Formula; Symmetry; Functional; Shear modulus [GPa]; Young's modulus [GPa]
LuPt5; Cmmm, No. 65; DFT-r2SCAN; 74; 198
Bi2FeGaO6; R3, No. 146; r²SCAN+U; 40; 107
telluronevskite (Bi3TeSe2); P-3m1, No. 164; r²SCAN+rVV10; 19; 47
CsCeCuS3; Cmcm, No. 63; r²SCAN+rVV10; 23; 58
BaSrPtZn; Amm2, No. 38; DFT-r2SCAN; 15; 39
GaGeI; Cmcm, No. 63; r²SCAN+rVV10; 17; 42
Cd3Zn2TeSe4; Imm2, No. 44; r²SCAN+rVV10; 19; 51
CoHf6N4; Cmcm, No. 63; r²SCAN+rVV10; 144; 357
Hg3BeSe4; I-42m, No. 121; DFT-r2SCAN; 20; 53
cadmium orthosilicate; Imma, No. 74; DFT-r2SCAN; 52; 142
Ho2Ni5B4; C2/m; DFT-r2SCAN; 83; 214
antifluorite sodium sulfide; Fm-3m, No. 225; r²SCAN+rVV10; 20; 49
HgZn3Te4; I-42m, No. 121; DFT-r2SCAN; 22; 57
Sc3Te2Se2; C2/m, No. 12; DFT-r2SCAN; 36; 88
La3Ag11; Immm; r²SCAN+rVV10; 21; 59
Rb2InGe4As7; P2_1/m, No. 11; r²SCAN+rVV10; 19; 46
V3W5; P4/mmm, No. 123; DFT-r2SCAN; 99; 266
Pr2Ga2Ge; Cmcm, No. 63; DFT-r2SCAN; 52; 126
InSnBi; Pnma, No. 62; DFT-PBEsol; 7; 20
YHg3; P63/mmc; DFT-r2SCAN; 18; 50
Bi3InTa4O16; P1, No. 1; DFT-r2SCAN; 63; 161
K2CuTaSe4; Fddd, No. 70; r²SCAN+rVV10; 10; 27
YTi2Al4; I4/mmm, No. 139; DFT-r2SCAN; 69; 169
Y2Zn15Ga2; R-3m, No. 166; DFT-r2SCAN; 61; 149